Simulation summary

When fcc Cu(111) with a single Ta adatom per supercell (surface cell area 89 Å²) is calculated with r²SCAN + Boltzmann transport (remark: this method missed its lab check; a lower electronic state was found but not used), the degree of diffuse electron scattering, 1 - p (0 when purely specular) is 0.731, the resistivity increase due to surface scattering times film thickness, per surface, for thick films is 8.53 μΩ cm nm, the per-defect diffuse scattering cross section is 47.2 Å² and the defect-induced increase in the resistivity-thickness product, scaled to a defect density of 1 nm⁻² is 5.50 μΩ cm nm. We ran LAK + Boltzmann transport on Si-terminated fluorite CoSi2(100) under a thin melt-quenched Al2O3 layer (layer of 49 atoms per nm², mean of 2 samples, 113 Å² surface cell) (remark: the same calculation in r2SCAN missed its lab check on pure metals; a learned potential made the layer; the bare face reconstructs in this cell) and found that its degree of diffuse electron scattering, 1 - p (0 when purely specular) is 0.656 and its resistivity increase due to surface scattering times film thickness, per surface, for thick films is 10.68 μΩ cm nm. When bcc W(110) under a thin melt-quenched WO3 layer (layer of 42 atoms per nm², mean of 2 samples, 114 Å² surface cell) is calculated with LAK + Boltzmann transport (remark: the same calculation in r2SCAN missed its lab check; a learned potential made the layer), the degree of diffuse electron scattering, 1 - p (0 when purely specular) is 0.682, the surface-scattering contribution to the resistivity–thickness product per surface, thick-film limit, averaged over current directions is 11.13 μΩ cm nm, the dρ/d(1/t) per surface in the thick-film limit, J ∥ [001] is 15.31 μΩ cm nm and the dρ/d(1/t) per surface in the thick-film limit, J ∥ [1-10] is 6.93 μΩ cm nm. We ran r²SCAN + Boltzmann transport on Ru/θ-CuAl2(110) (Al termination, 1 adatom/cell) (cut with its top layer 1.35 Å above the next (Al) layer, termination variant 1, 163 Å² surface cell) (remark: this method missed its lab check on pure metals) and found that its degree of diffuse electron scattering, 1 - p (0 when purely specular) is 0.639, its surface-scattering contribution to the resistivity–thickness product per surface, thick-film limit, averaged over current directions is 8.37 μΩ cm nm, its dρ/d(1/t) per surface in the thick-film limit, J ∥ [001] is 7.39 μΩ cm nm, its dρ/d(1/t) per surface in the thick-film limit, J ∥ [1-10] is 9.34 μΩ cm nm, its per-defect diffuse scattering cross section is 41.2 Å² and its defect-induced increase in the resistivity-thickness product, scaled to a defect density of 1 nm⁻² is 5.39 μΩ cm nm. When Al-terminated L12 Al3Sc(100) under a thin melt-quenched Al2O3 layer (layer of 49 atoms per nm², mean of 2 samples, 134 Å² surface cell) is calculated with r²SCAN + Boltzmann transport (remark: this method missed its lab check on pure metals; a learned potential made the layer), the degree of diffuse electron scattering, 1 - p (0 when purely specular) is 0.794 and the resistivity increase due to surface scattering times film thickness, per surface, for thick films is 21.28 μΩ cm nm. When randomly deposited and annealed oxygen on BCC W(100) (surface density 16.2 atoms/nm²) (mean value from 2 model surfaces, 161 Å² per periodic surface cell) is calculated with r²SCAN + Boltzmann transport (remark: this method missed its lab check; the bare face reconstructs in this cell), the degree of diffuse electron scattering, 1 - p (0 when purely specular) is 0.708 and the resistivity increase due to surface scattering times film thickness, per surface, for thick films is 13.77 μΩ cm nm. We ran r²SCAN + Boltzmann transport on MnP-type RhSi(010) roughened by 0.5 monolayer of its own atoms on random lattice sites (mean of 2 samples, 142 Å² surface cell) (remark: this method missed its lab check on pure metals) and found that its degree of diffuse electron scattering, 1 - p (0 when purely specular) is 0.821, its surface-scattering contribution to the resistivity–thickness product per surface, thick-film limit, averaged over current directions is 163.59 μΩ cm nm, its dρ/d(1/t) per surface in the thick-film limit, J ∥ [100] is 286.92 μΩ cm nm and its dρ/d(1/t) per surface in the thick-film limit, J ∥ [001] is 41.59 μΩ cm nm. When P-3m1 Pt2Al3(01-12) with one adsorbed O atom per cell (surface cell area 151 Å²) is calculated with r²SCAN + Boltzmann transport (remark: this method missed its lab check on pure metals), the degree of diffuse electron scattering, 1 - p (0 when purely specular) is 0.610, the surface-scattering contribution to the resistivity–thickness product per surface, thick-film limit, averaged over current directions is 17.63 μΩ cm nm, the dρ/d(1/t) per surface in the thick-film limit, J ∥ [2-1-10] is 7.45 μΩ cm nm, the dρ/d(1/t) per surface in the thick-film limit, J ∥ [01-1-1] is 27.94 μΩ cm nm, the per-defect diffuse scattering cross section is 14.0 Å² and the defect-induced increase in the resistivity-thickness product, scaled to a defect density of 1 nm⁻² is 4.03 μΩ cm nm.